| compound | symmetry | case | functional | remark | result |
|---|---|---|---|---|---|
| 2-atom Mo cluster on bare Si0.5Ge0.5(100), with buckled dimers (p(2×2)) | - | without surface reaction | r²SCAN+rVV10 | this method missed its lab check; an atom lies within the surface; may include a change of the surface itself; rests on an intact structure that is metastable against reacting with the surface | energy of the heaped or upright form less the flat-lying form 1.06 eV |
| amorphous HfO2 film surface with an areal OH density of 6.7/nm² | - | reaction SiH4 → SiH3* + H*, 10 Pa gas pressure, 1.19 nm² cell | transition-state theory on HSE06-D3(BJ)//r²SCAN+rVV10 | r2SCAN+rVV10 missed its lab check on sticking probabilities; a higher saddle may lie on the way; one patch of a glass that a learned potential made; other bonds change too; the product can fall back, so it assumes a further step that takes 1 s; the saddle covers only part of the step; with estimated vibrations | log10 of the site-normalized net reaction rate in s⁻¹ at 150 °C, with competing channels neglected -15.5; log10 of the site-normalized net reaction rate in s⁻¹ at 250 °C, with competing channels neglected -15.0; log10 of the site-normalized net reaction rate in s⁻¹ at 350 °C, with competing channels neglected -14.6; log10 of the site-normalized net reaction rate in s⁻¹ at 450 °C, with competing channels neglected -14.4 |
| gaseous MgCl(NHtBu) | - | name: (tert-butylamido)chloromagnesium | B2GP-PLYP-D3(BJ)//ωB97X-D3(BJ) | not checked against measurements | vertical ionisation energy (VIE) 8.10 eV; adiabatic ionization potential 7.84 eV; EA_adiab 0.64 eV; anion VDE 1.34 eV |
| H-terminated Si(110) | - | reaction GeH3SiH3(g) + H* → SiH3* + GeH4(g) (exchange with a surface group; the molecule's Si atom gives one of its own H atoms to the leaving group, and takes the surface's) at a surface Si atom, 1.25 nm² surface cell | RPBE//r²SCAN+rVV10 | not checked against measurements | activation energy from the adsorbed state 1.80 eV; transition-state energy relative to the separated reactants 1.94 eV; ΔE‡_rev (adsorbed products → TS) 1.66 eV; overall barrier Eb (biggest climb from any state to a downstream state, up to and including desorption) 1.94 eV |
| gaseous Ir(OAc) | - | name: (acetato)iridium | ωB97M-V//ωB97X-D3(BJ) | a ground state's spin is unsure | energy of the relaxed, rearranged anion relative to the anion at the neutral geometry -0.38 eV |
| wurtzite ZnO | P63mc, no. 186 | C interstitial, most stable configuration on the diffusion path | r2SCAN | a rival form or path lies close; not checked against measurements | Ω_rel for q = +4 with EF at the valence-band maximum 38.9 Å³; relaxation volume in charge state +4 with the Fermi level at the conduction band minimum 45.5 Å³ |
| non-crystalline InGaZnO4 | - | O atom (neighbours Zn at 1.93 Å (which has 4 O), Ga at 1.96 Å (4 O), Zn at 2.01 Å (5 O), In at 2.21 Å (6 O); 2.51 Å from the defect) at interstitial H (charge -1; as H on metal; nearest metals Ga at 1.7 Å, Zn at 1.7 Å, Zn at 2.8 Å, Ga at 3.1 Å and Zn at 3.2 Å) | HSE06 on r²SCAN geometries | such values missed their lab check; a learned potential made the glass; usually not the lowest form at this charge; the sign means little, as η is near 1 | oxygen-17 quadrupolar coupling C_Q 1.80 MHz; quadrupolar asymmetry 0.93 |
| amorphous Si3N4 surface with 4.3 F/nm² and 4.3 NH/nm² | - | etch step (*N)2SiF2 + CHF3(g) → (*N)SiF3 + *N(CHF2) (CHF3 breaking the Si-N back bond; once the site has reacted with 1 HF), cleavage of the 1.72 Å bond of the Si initially coordinated by F at 1.58 and 1.58 Å and N at 1.72 and 1.74 Å, cell area 1.16 nm² | RPBE//r²SCAN+rVV10 | not checked against measurements; one patch of a glass that a learned potential made; one site of one small amorphous model; the surface is metastable, as it has a lower form | pre-reaction adsorption energy (negative = favorable) 0.04 eV; ΔE_rxn (separated reactants → product, best site found) -0.37 eV |